First-principles data

Calculations on a chemisorbed H atom on cyclopentadienyl-modified Ir(111) (1.9 ligands/nm²) (slab area 1.61 × 10⁻¹⁴ cm² per cell) with rev-vdW-DF2 (remark: the layer has a lower arrangement that the search missed) yield a d$_{min}$(H–Ir), adsorbate H to surface Ir of 1.61 Å. Calculations on an interfacial N dangling bond backed by three Ga, with H added, in Si$_3$N$_4$ on the polar faces of GaN (1.0 Å inside GaN from interface 2, Si$_3$N$_4$/GaN on the (000$\bar{1}$) N face) with HSE06 (remark: one site in one model; a lower structure may be missing; not checked against measurements) yield a binding energy E$_b$ referenced to an isolated H atom, positive for a bound state, with the defect charge unchanged at 0 of 4.74 eV, a H binding energy E$_b$ (free-atom reference, E$_F$ at the GaN VBM, positive = bound) of 4.74 eV, a hydrogen binding energy referenced to the isolated atom (Fermi energy at the center of the GaN bandgap, positive if favorable) of 4.51 eV and a H binding energy E$_b$ (free-atom reference, positive if bound, E$_F$ at the GaN CBM) of 2.91 eV. Calculations on a $\mathrm{Cd_{Si}}$ center in elemental silicon (net spin moment: 1 μB for charge -1, 0 μB for charge -2) with HISS (remark: such values missed their lab check) yield a reorganisation energy λ for q = -1, starting at the q = -2 equilibrium geometry of 0.16 eV, a dimensionless Huang–Rhys coupling constant S for the defect relaxing in charge state -1 from its charge -2 geometry of 6.9, an effective harmonic phonon energy of the q = -1 potential energy curve in the -1/-2 configuration coordinate diagram of 23 meV, a reorganisation energy λ for q = -2, starting at the q = -1 equilibrium geometry of 0.17 eV, a dimensionless Huang–Rhys coupling constant S for the defect relaxing in charge state -2 from its charge -1 geometry of 6.7 and an effective harmonic phonon energy of the q = -2 potential energy curve in the -1/-2 configuration coordinate diagram of 26 meV. With r2SCAN, we obtain for an O atom (bonded to 1 Ga and 3 Zn; 2.89 Å from the defect) at interstitial H (charge -1; as H on metal; nearest metals Zn at 1.6 Å, Zn at 1.6 Å, Zn at 2.8 Å, Zn at 2.9 Å and Zn at 3.2 Å) in amorphous GaZnO_x (Ga/Zn = 1/5) (remark: not checked against measurements; a learned potential made the glass; usually not the lowest form at this charge; includes a lasting rearrangement of the glass; without the cell's charged background, about 0.2 eV higher per unit of positive charge; with the core hole its sign may differ) an O 1s binding energy shift in the initial-state approximation, relative to the O mean in the pristine film of 0.67 eV and an initial-state chemical shift of the O 1s XPS binding energy from the same atom's defect-free value of 0.27 eV. With r2SCAN, we obtain for an In atom (bonded to 5 O; 3.22 Å from the defect) at interstitial H (charge +1; as a hydroxyl; nearest metals In at 2.7 Å, Zn at 2.7 Å, In at 2.8 Å, In at 2.9 Å and In at 3.2 Å) in amorphous InZnO_x (In/Zn = 5/1) (remark: not checked against measurements; a learned potential made the glass; includes a lasting rearrangement of the glass; without the cell's charged background, about 0.2 eV higher per unit of positive charge; with the core hole its sign may differ) an In 1s binding energy shift in the initial-state approximation, relative to the In mean in the pristine film of -0.24 eV and an initial-state chemical shift of the In 1s XPS binding energy from the same atom's defect-free value of -0.20 eV. With RPBE//rev-vdW-DF2, we obtain for breakdown of RhCl(PF₃)₂* into RhCl(PF₃)* and PF₃* on an Rh(111) surface carrying a preadsorbed B layer of 23.5 atoms per nm² (periodic surface cell of 1.57 square nanometres) (remark: the layer has a lower arrangement that the search missed; the barrier may be far too high, as the path may not begin at the reactant's lowest pose; the surface itself rearranges; the search may have missed a lower arrangement of the layer) a transition-state energy referenced to the vapor-phase reactant of -1.62 eV. Calculations on the reaction AlH(CH3)2* → Al(CH3)2* + H* on Al/Ni-terminated NiAl(110) precovered with 3.2 CH2CHCH2 per nm² (0.94 nm² cell) with harmonic transition-state theory on r²SCAN+rVV10//rev-vdW-DF2 (remark: the same calculation in rev-vdW-DF2 missed its lab check on clean surfaces' barriers; the layer rearranges into a lower form than its reference) yield a log10 k$_b$ (s⁻¹ per site, unit coverages) at 300 °C of 10.2. With rev-vdW-DF2, we obtain for atomic N on Ru (0001) pre-dosed with Me-amd at 3.1 nm⁻² (1.59 nm² cell, Me-amd: N,N'-dimethylacetamidinate) (remark: this method missed its lab check on clean surfaces) a formation energy relative to NH$_3$(g) and H$_2$(g) of -0.26 eV. Calculations on a surface Cl atom (bonded to Si of the adsorbate; 3.5 Å above the adsorbate-free surface's top heavy atom) beside reacted SiH2I2 (split into ClH2ISi (with Cl from the slab, with no bond to the surface) and I (on Ge)) on (100)-oriented Si$_{0.5}$Ge$_{0.5}$ in the 2×1 dimer reconstruction with one chemisorbed Cl at every dimer atom (surface coverage 0.82 nm⁻²) with r²SCAN on r²SCAN+rVV10 geometries (remark: one random arrangement of the alloy; other products may be lower) yield a ground-state q$_{Bader}$(Cl) of -0.75 e and a net Bader charge of the core-ionized chlorine atom, core-hole charge included of 0.02 e. With RPBE//r²SCAN+rVV10, we obtain for the reaction H2O → OH* + H* (dissociative adsorption) on bare Cu(111) surface (slab model with a 0.88 nm² lateral cell) (remark: not checked against measurements) a binding energy before reaction (negative if bound) of 0.07 eV, a reaction energy ΔE, separated reactants → product of 0.52 eV and a ΔE$_{rxn}$ from the separated reactants to the product, at the most favourable site found of 0.43 eV. With r²SCAN+rVV10, we obtain for the etch step (*O)2SiCl2 + HF(g) → (*O)SiCl2F + *OH (HF breaking the Si-O back bond; once the site has reacted with 1 HCl) on α-cristobalite SiO2(101) with 4.9 Cl per nm² (1.63 nm² cell) a slab HOMO energy vs. vacuum before the reaction step of -8.29 eV, a lowest unoccupied level of the slab relative to the vacuum level before reaction of -1.85 eV and an out-of-plane dipole change per cell at the transition state (relative to the surface before reaction, positive outwards) of -0.01 e Å. With r²SCAN+rVV10, we obtain for polar orthorhombic (Pca21) HfO$_2$ with La on 6.25% of the cation sites and compensating vacancies on 1.56% of the O sites, with the dopants filling adjacent cation planes in turn, normal to the polar phase's b axis (mechanically free, Hf$_{30}$La$_2$O$_{63}$ cell, homogeneous polarization reversal along the pathway through the tetragonal polymorph) (remark: this method missed its lab check; the tetragonal structure is distorted; real films switch at far lower fields) a homogeneous-switching coercive field from the path's steepest slope, forward of 29.0 MV/cm and a backward-switching intrinsic E$_c$, from the steepest gradient of the energy–polarization path of 14.8 MV/cm. With HSE06, we obtain for vanadium (V, which isn't a vacancy) on Si's site in 4H-SiC in P63mc (4H polytype, charge 0, spin 1/2, on the quasi-cubic site of Si, about Cs symmetry, nucleus: V with 4 C at 1.95 to 1.99 Å, part of the defect and with the most spin) (remark: transition-metal guests' couplings missed their lab check; the orbital term is left out, and may be large) a smallest-magnitude principal value of the ⁵¹V hyperfine tensor of 28.3 MHz, an A(⁵¹V) principal value (second largest in magnitude) of 29.8 MHz, a ⁵¹V principal hyperfine parameter A$_{ii}$ of greatest magnitude of -247 MHz and a core-electron contribution to the ⁵¹V Fermi contact coupling of -251 MHz. Calculations on the reactant-side complex (gas-phase ligand exchange, SiH$_2$(OCH$_3$)$_2$ + BH$_3$ → SiH$_3$OCH$_3$ + BH$_2$OCH$_3$) (spin-zero state) with PW6B95-D3(BJ)//ωB97X-D3(BJ) (remark: not checked against measurements) yield a ΔH(298 K) relative to separated reactants of -77.9 kJ/mol. With r2SCAN, we obtain for Pt on Ti's site in rutile TiO2 in P42/mnm (charge 0, atom: Ti with 6 O at 1.93 to 1.98 Å, 3.6 Å from the defect) a Ti Bader charge q (ground state) of 2.33 e and a Bader charge difference Δq of Ti (defective minus pristine crystal) of -0.01 e. Calculations on a $\mathrm{W_{Hf}}$ center in ferroelectric orthorhombic hafnium(IV) oxide (charge 0, spin 1, about C1 symmetry, nucleus: Hf with 7 O at 2.04 to 2.25 Å, 3.51 Å from the atom with the most spin) with PBEsol on HSE06 geometries (remark: the electron may be partly the host's own) yield a local spin population from Voronoi analysis of 0.005 electrons. With TASK on r²SCAN geometries, we obtain for heavily doped AlP (F-43m) with 3.12% substitution of Al by Zn ([Zn] = 7.6×10²⁰ cm⁻³) (periodically repeated neutral dopants, lattice constants fixed at the undoped r2SCAN values, no SOC) (remark: not checked against measurements) a distance of E$_F$ below the VB edge of 0.116 eV and an E$_{CBM}$ − E$_F$ of 2.546 eV. With HSE06 on r²SCAN geometries, we obtain for an O atom (neighbours Ga at 1.77 Å (which has 4 O), Ga at 1.90 Å (5 O), Ga at 1.97 Å (6 O); 2.58 Å from the defect) at interstitial H (charge -1; as H on metal; nearest metals Ga at 1.6 Å, Ga at 2.0 Å, Ga at 3.1 Å, Ga at 3.6 Å and Ga at 3.6 Å) in am-Ga$_2$O$_3$ (remark: such values missed their lab check; a learned potential made the glass; usually not the lowest form at this charge) a ¹⁷O quadrupolar coupling constant C_Q of 5.24 MHz and an EFG tensor asymmetry of 0.68. With r²SCAN ΔSCF on r²SCAN+rVV10 geometries, we obtain for a Cl atom (bonded to Ta) of intact adsorbed TaCl5 on bare W(110) (coverage 0.88 per nm²) (remark: its lab check passed, but had no case like this; partly dissociated, with a bond stretched by over 18%; at best metastable, as a reacted form is lower; a charge-transfer final state, so the main line may lie higher) a Cl 2p3/2 binding energy (referenced to the Fermi level, calibrated to one measured line) of 198.27 eV. Calculations on a $\mathrm{F_{As}}$ center in luzonite-type Ga$_3$AlAs$_4$ (chemically ordered alloy, growth conditions giving the lowest formation energy, Δμ(F) = -5.05 eV, Δμ(As) = -0.9 eV with respect to elemental F and As) with r²SCAN with HSE06 band edges (remark: the defect may not keep this charge in a larger cell; an unsure finite-size correction; not checked against measurements) yield a formation energy in the -3 charge state with the Fermi level at the valence band maximum of 8.11 eV. Calculations on gaseous CoCp(thf) (name: (cyclopentadienyl)(tetrahydrofuran)cobalt) with ωB97M-V//ωB97X-D3(BJ) yield a ΔE$_{relax}$ (cation, neutral geometry → cation geometry) of -0.13 eV. Calculations on a surface N atom (bonded to H and 2 Si; 0.3 Å below the adsorbate-free surface's top heavy atom) beside reacted HfCp(NMe2)3 (split into C11H22HfN3 (on N and Si) and H (on N)) on bare β-Si3N4(0001) (coverage 0.67 per nm²) with r²SCAN+rVV10 (remark: the surface is metastable, as it has a lower form; other products may be lower) yield an internuclear distance of the nitrogen-hydrogen bond of 1.01 Å, a length of the shortest nitrogen–silicon bond of 1.65 Å and a distance from N to its farthest bonded Si neighbor of 1.78 Å. With r2SCAN, we obtain for α-Ga2O3 (R-3c) with Ce on 6.25% of the Ga sites (2.6×10²¹ cm⁻³) (periodic array of neutral dopants, at the undoped r2SCAN lattice, no spin-orbit coupling) (remark: not checked against measurements; dopant states pin the Fermi level, so the carrier count is an estimate) a mean energy of the second-lowest majority-spin Ce f level in the conduction band (above the valence band edge) of 5.75 eV, a bottom of the second-lowest majority-spin Ce f level in the conduction band (above the valence band edge) of 5.19 eV, a top of the second-lowest majority-spin Ce f level in the conduction band (above the valence band edge) of 6.09 eV, a filling of the second-lowest majority-spin Ce f level in the conduction band of 0.0 % and a share on Ce of the second-lowest majority-spin Ce f level in the conduction band of 92 %. Calculations on F on O's site next to Y on Hf's site in HfSiO4 in I41/amd (charge +1, spin 1/2, about Cs symmetry, nucleus: O with 1 Si at 1.61 Å, 1 Y at 2.20 Å and 1 Hf at 2.23 Å, 2.98 Å from the atom with the most spin, mean of 2 alike) with DD-PBE0 on HSE06 geometries yield a ¹⁷O isotropic hyperfine coupling constant of -3.42 MHz, an anisotropic ¹⁷O hyperfine coupling constant b (A∥ = a + 2b) of -4.46 MHz and a local spin population from Voronoi analysis of 0.024 electrons.